- Cu₅S₃ (R3̄m): DFT (PBEsol) density ρ 5.37 g cm⁻³, energy above the convex hull of competing phases 63 meV/atom, density of states at the Fermi level 0.28 per eV per atom
- Pd₁₁AgSn₂Te₄ (P4mm): DFT (r2SCAN) density ρ 9.67 g cm⁻³, energy above the convex hull of competing phases 125 meV/atom, cohesive energy 3.83 eV per atom, density of states at the Fermi level 0.52 per eV per atom
- Li₂Sn₄B₉N₉Se₈ (P3m1): r2SCAN+rVV10 density ρ 4.34 g cm⁻³, energy above the convex hull of competing phases 55 meV/atom, cohesive energy 5.36 eV per atom, density of states at the Fermi level 0.21 per eV per atom
- Zr5Ta4C5N4 (I4/mmm): DFT (r2SCAN) density ρ 10.12 g cm⁻³, energy above the convex hull of competing phases 53 meV/atom, cohesive energy 7.77 eV per atom, density of states at the Fermi level 0.26 per eV per atom
- Co3RuPd2 (P-3m1): DFT (r2SCAN) density ρ 10.59 g cm⁻³, energy above the convex hull of competing phases 99 meV/atom, cohesive energy 4.69 eV per atom, density of states at the Fermi level 0.85 per eV per atom
- Nb₇C₆ (R3̄m): DFT (r2SCAN) density ρ 7.74 g cm⁻³, energy above the convex hull of competing phases 54 meV/atom, cohesive energy 7.62 eV per atom, density of states at the Fermi level 0.38 per eV per atom
- Sr₂Bi₃FeO₁₂ (P3̄1m): hybrid DFT (HSE06) density ρ 6.43 g cm⁻³, energy above the convex hull of competing phases 106 meV/atom
- BaSc2TeSe2S (Cmcm): DFT (r2SCAN) density ρ 4.83 g cm⁻³, energy above the convex hull of competing phases 29 meV/atom, cohesive energy 4.95 eV per atom
- Pt2Cu3Bi2Sb4 (P-3m1): r2SCAN+D4 density ρ 10.39 g cm⁻³, density of states at the Fermi level 0.35 per eV per atom
- Ta₈Nb₈InSe₆S (Pmm2): r2SCAN+rVV10 density ρ 10.53 g cm⁻³, energy above the convex hull of competing phases 21 meV/atom, cohesive energy 6.51 eV per atom, density of states at the Fermi level 0.46 per eV per atom
- V₄Au₂C₃ (P3̄m1): DFT (r2SCAN) density ρ 10.27 g cm⁻³, energy above the convex hull of competing phases 39 meV/atom, density of states at the Fermi level 0.51 per eV per atom
- YRh₃Si₇ (R3̄c): DFT (r2SCAN) density ρ 5.97 g cm⁻³, energy above the convex hull of competing phases 5 meV/atom, cohesive energy 5.53 eV per atom, density of states at the Fermi level 0.12 per eV per atom
- AlGeS₃ (R3̄): optB86b-vdW density ρ 3.27 g cm⁻³, energy above the convex hull of competing phases 44 meV/atom
- ordered Sr₀.₅Ca₀.₅O₂ (I4₁/amd): r2SCAN+rVV10 density ρ 4.16 g cm⁻³, energy above the convex hull of competing phases 69 meV/atom, cohesive energy 4.70 eV per atom
- TaNbC (Pca2₁): DFT (r2SCAN) density ρ 11.38 g cm⁻³, energy above the convex hull of competing phases 43 meV/atom, cohesive energy 7.95 eV per atom, density of states at the Fermi level 0.33 per eV per atom
- Sn5Ge (P42/n): DFT (r2SCAN) density ρ 5.41 g cm⁻³, energy above the convex hull of competing phases 55 meV/atom, cohesive energy 3.31 eV per atom